First-principles data

GaAlAsSb (P3m1) by LDA -> hole eff. mass (directional harmonic avg.) 0.138 m₀